At the RPBE level, a single W adatom on Fe(100) shows a shortest distance to an Fe atom at the most stable adsorption site of 2.38 Å, a zad − z_top(clean) at the lowest-energy site of 1.30 Å, a Bader charge at the most stable site of -0.03 e and an absolute Hirshfeld spin moment of the adatom at its most stable site of 1.24 μ_B.
According to r2SCAN+rVV10, the band of the Si-O stretch of OH bonded to Si (the lower in wavenumber of 2 such; 2 modes per cell) at the reacting site after the step O-SiMe3* + Sn(NMe2)4 → O-Sn(NMe2)3* + SiMe3(NMe2) (earlier: SiMe3(NMe2) binds at O-H and loses NMe2 as HNMe2) on (101)-oriented alpha-cristobalite SiO2 with 4.9 Q3 Si-OH surface sites per nm² (in-plane cell area of 1.6 nm²) (remark: such values missed their lab check in r2SCAN+rVV10; the product may have lower forms) has an intensity-weighted centroid of the harmonic frequencies of 908 cm^-1 and a harmonic vibrational frequency upon H-to-D isotopic substitution of 918 cm^-1.
According to CCSD(T)//ωB97X-D3(BJ), the gas-phase dissociative ionization e⁻ + Zr(allyl)Cl3 → Zr(allyl)Cl2⁺ + Cl + 2 e⁻ (remark: not checked against measurements) has a thermochemical threshold at 0 K of 11.36 eV.
According to HSE06-D3(BJ)//r2SCAN+rVV10, the reaction Si2H6(g) → SiH3* + SiH3* (dissociative adsorption; SiH3 goes to the N atom and SiH3 to the Al atom) at two bonded surface atoms (bare Al and bare N) on adsorbate-free AlN(10-10) (in-plane supercell area of 1.23 nm²) (remark: r2SCAN+rVV10 missed its lab check on barriers; a higher saddle may lie on the way; other bonds change too) has a forward activation energy Ea (from the initial state) of 0.09 eV, a saddle-point energy relative to the reactant asymptote of -2.38 eV and an Ea (reverse) of 0.71 eV.
At the r2SCAN+rVV10 level, the band of the bend of OH bonded to Ga and In (the 4th highest in wavenumber of 4 such; one mode per cell) at the reacting site before the step O-H* + O-AlCl2* → (O)2AlCl* + HCl (earlier: AlCl3 monomer binds at O-H and loses Cl as HCl) on a-InGaZnO4 (6.9 OH/nm²) (in-plane cell area of 1.2 nm²) (remark: such values missed their lab check in r2SCAN+rVV10; one small patch, and a learned potential made the glass; other bonds also changed, which the equation doesn't show) shows a harmonic frequency of 600 cm^-1 and a harmonic vibrational frequency upon H-to-D isotopic substitution of 466 cm^-1.
At the DFT (r2SCAN) level, Br in an interstitial position in Ni3Si [No. 221] (most stable site, Br takes a site of Si and pushes that atom out, Br next to 10 Ni, one Si atom moved from its own site to a site of Ni, host Ni displaced off the lattice sites) shows a Bader charge on Br of -0.37 e and a Br Bader volume of 14.5 Å³.
At the ωB97X-D3(BJ) level, the transition state of the gas-phase ligand exchange Ru(acac)3 + BH3 → RuH(acac)2 + BH2OC(CH3)(CHC(CH3)(O)) (doublet path, step 2 of 2; acac: acetylacetonate) shows a length of the Ru–O bond that is cleaved in the reaction of 2.48 Å, a Ru-O MBO (bond broken on reaction) of 0.25, a length of the B–H bond that is cleaved in the reaction of 1.34 Å, a B-H MBO (bond broken on reaction) of 0.57, a distance between the Ru and H atoms that become bonded in the reaction of 1.70 Å and a bond order (Mayer) of the Ru–H bond formed on going from reactants to products of 0.40.
According to RPBE//rev-vdW-DF2, HCOOH* + F* -> HCOO* + HF* on Pt (111) (remark: a lower minimum lies just before the saddle; the top lies below the separated reactants or products) has an energy barrier measured from the isolated adsorbed reactants of -0.28 eV.
At the optB88-vdW//rev-vdW-DF2 level, the reaction CH3CH2OH* → CH2CH2OH* + H* on Ir(111) precovered with 7.8 CO per nm² (1.03 nm² cell) (remark: the same calculation in rev-vdW-DF2 missed its lab check on clean surfaces' barriers; the barrier may be too high, as the path starts above the reactants' lowest state; the layer rearranges into a higher form than its reference, and a lower one may exist) shows an apparent activation barrier, referenced to the gas-phase reactant of 0.68 eV and a coverage-induced shift of the transition-state energy from its clean-surface value, both relative to the gas phase of 0.77 eV.
At the RPBE//r2SCAN+rVV10 level, the ligand transfer F* + AlCl(CH3)2 → Cl* + AlF(CH3)2, which hands Cl to a top Hf atom (originally bonded to 6 F) on HfF4(-111) surface (surface area of 1.78 nm² per cell) (remark: r2SCAN+rVV10 missed its lab check on barriers; a higher saddle may lie on the way; a lower path may exist; a more strongly bound state lies off this path) shows an Ea,overall (largest rise from any state to a later one, incl. desorption) of 0.38 eV.
At the hybrid DFT (HSE06) level, Al on Si's site next to N on C's site in 3C-SiC [F-43m] (in its lowest form at each charge) (remark: not checked against measurements) shows a change in defect formation energy at -1.5% volumetric strain under hydrostatic deformation, charge state 0 of 11 meV, a change in defect formation energy at +1.5% volumetric strain under hydrostatic deformation, charge state 0 of -11 meV, a formation energy relative to the unstrained crystal at -2% biaxial strain in the (001) plane, most stable orientation, defect charge 0 of 7 meV, a formation energy relative to the unstrained crystal at +2% biaxial strain in the (001) plane, most stable orientation, defect charge 0 of -31 meV, a formation energy at -1% strain under [110] uniaxial stress relative to the unstrained crystal, charge state 0, energetically most favourable orientation of 2 meV and a formation energy at +1% strain under [110] uniaxial stress relative to the unstrained crystal, charge state 0, energetically most favourable orientation of -8 meV.
According to PBEsol (partly with r2SCAN force constants) + T-matrix and Boltzmann transport, Se on O's site in rutile SnO2 [P42/mnm] (neutral, Se relaxed off the site, 1e20 defects/cm³) (remark: the same calculation in r2SCAN missed its lab check) has a mean phonon-defect scattering rate τ⁻¹ at a frequency of 1.5 THz of 2.4 ns⁻¹, a mean phonon-defect scattering rate τ⁻¹ at a frequency of 2 THz of 15 ns⁻¹, a mean phonon-defect scattering rate τ⁻¹ at a frequency of 3 THz of 80 ns⁻¹, a mean phonon-defect scattering rate τ⁻¹ at a frequency of 4 THz of 73 ns⁻¹, a mean phonon-defect scattering rate τ⁻¹ at a frequency of 6 THz of 83 ns⁻¹ and a mean phonon-defect scattering rate τ⁻¹ at a frequency of 8 THz of 130 ns⁻¹.
According to ωB97M-V/SMD//B3LYP-D4, the aqueous oxidation of the Si-H bond of Si(GeH3)(SiH3)2-H (a cluster model of SiGe) by H2O2 (3 further explicit waters, etchant at 1 mol/L, multistep oxidation) (remark: this method missed its lab check) has an effective activation Gibbs energy at 25 °C (maximum rise above the lowest preceding minimum, reactants included) of 145.8 kJ/mol, a log10(k_Eyring/s⁻¹) per bond at 25 °C with 1 mol/L etchant of -12.8 and a common logarithm of the per-bond second-order rate constant k2 in L mol⁻¹ s⁻¹ (Eyring theory, 25 °C, infinite dilution) of -12.8.
At the r2SCAN with semicore states level, an O atom (bonded to 1 In, 1 Ga and 1 Zn at 1.85 to 2.21 Å) in amorphous In-Ga-Zn-O (In:Ga:Zn = 3:1:1) (undefected host, quenched structure no. 7) (remark: such values missed their lab check; a learned potential made the glass) shows a C_Q(¹⁷O) of 5.62 MHz.
According to r2SCAN-D4//ωB97X-D3(BJ), the vapor-phase conversion of RhCl3 and SiH2I2 into RhCl2I and SiH2ClI by exchange of ligands (remark: not checked against measurements; a ground state's spin is unsure) has an enthalpy barrier at 298 K with respect to the free reactants on the singlet potential energy surface of -49.1 kJ/mol.
According to LAK on r2SCAN geometries, an O atom (bonded to 2 In and 1 Ga; 3.18 Å from the defect) at an O vacancy (charge 0; the missing O was bonded to 2 In and 2 Ga; nearest metals In at 2.0 Å, Ga at 2.0 Å, Ga at 2.4 Å, In at 2.9 Å and In at 3.4 Å) in amorphous In-Ga oxide (In:Ga = 1:1) (remark: such values missed their lab check; a learned potential made the glass) has a C_Q(¹⁷O) of 5.07 MHz.